Calculated properties

ZnV$_{3}$O$_{7}$ (P-1) by r2SCAN+U → elastic constant C$_{45}$ -9.3 GPa, elastic constant C$_{46}$ -3.4 GPa, elastic constant C$_{56}$ 6.0 GPa
MgCu$_{5}$Au$_{6}$ (Immm) by r²SCAN → elastic constant C$_{11}$ 189 GPa, elastic constant C$_{12}$ 142 GPa, elastic constant C$_{13}$ 101 GPa, elastic constant C$_{22}$ 148 GPa, elastic constant C$_{23}$ 140 GPa, elastic constant C$_{33}$ 193 GPa
Rb$_{2}$TeSe$_{2}$ (Cmc2$_{1}$) by r2SCAN+rVV10 → elastic constant C$_{11}$ 37.8 GPa, elastic constant C$_{12}$ 11.1 GPa, elastic constant C$_{13}$ 9.5 GPa, elastic constant C$_{22}$ 34.1 GPa, elastic constant C$_{23}$ 9.8 GPa, elastic constant C$_{33}$ 33.4 GPa
Sc$_{3}$CuGa$_{3}$Ge$_{2}$ (P-62m) by r²SCAN → elastic constant C$_{11}$ 150 GPa, elastic constant C$_{12}$ 72.9 GPa, elastic constant C$_{13}$ 59.8 GPa, elastic constant C$_{33}$ 180 GPa, elastic constant C$_{44}$ 63.5 GPa
ScIr5 (Cmmm) by r²SCAN → elastic constant C$_{11}$ 473 GPa, elastic constant C$_{12}$ 203 GPa, elastic constant C$_{13}$ 213 GPa, elastic constant C$_{22}$ 458 GPa, elastic constant C$_{23}$ 196 GPa, elastic constant C$_{33}$ 478 GPa
Mg2ZnTeO6 (R3) by r²SCAN → elastic constant C$_{15}$ 6.5 GPa
zinc-blende BePo (F-43m) by r²SCAN → elastic constant C$_{11}$ 84.3 GPa, elastic constant C$_{12}$ 33.9 GPa, elastic constant C$_{44}$ 42.8 GPa
Y$_{2}$CoPtSi$_{4}$ (Amm2) by r²SCAN → elastic constant C$_{11}$ 196 GPa, elastic constant C$_{12}$ 84.0 GPa, elastic constant C$_{13}$ 135 GPa, elastic constant C$_{22}$ 189 GPa, elastic constant C$_{23}$ 95.4 GPa, elastic constant C$_{33}$ 212 GPa
Sr$_{3}$Mg$_{4}$Ag$_{4}$ (Immm) by r²SCAN → elastic constant C$_{44}$ 13.3 GPa, elastic constant C$_{55}$ 14.0 GPa, elastic constant C$_{66}$ 30.5 GPa
alpha-nickel orthosilicate by r2SCAN+U → elastic constant C$_{44}$ 86.2 GPa, elastic constant C$_{55}$ 82.2 GPa, elastic constant C$_{66}$ 72.8 GPa
LaNiAgAl5 (Imm2) by r²SCAN → elastic constant C$_{11}$ 171 GPa, elastic constant C$_{12}$ 67.6 GPa, elastic constant C$_{13}$ 45.1 GPa, elastic constant C$_{22}$ 173 GPa, elastic constant C$_{23}$ 60.2 GPa, elastic constant C$_{33}$ 174 GPa
Zr$_{3}$Ni$_{4}$Sb$_{4}$ (I-42m) by r²SCAN → elastic constant C$_{11}$ 222 GPa, elastic constant C$_{12}$ 67.8 GPa, elastic constant C$_{13}$ 66.1 GPa, elastic constant C$_{33}$ 213 GPa, elastic constant C$_{44}$ 62.5 GPa, elastic constant C$_{66}$ 67.8 GPa